According to HSE06 hybrid DFT, ordered Sr$_{0.5}$Ca$_{0.5}$C$_{2}$N$_{2}$S$_{2}$ (C2) has a mean distance between the strontium site and the 8 closest atoms of 2.934 angstrom.

According to r2SCAN meta-GGA, Ag1 Br1 I2 Sr1 (C2) has a mean distance between the strontium site and the 8 closest atoms of 3.485 angstrom.

At the r2SCAN meta-GGA level, H1 N2 Sr2 (C2/c) shows a mean distance between the strontium site and the 8 closest atoms of 2.742 angstrom.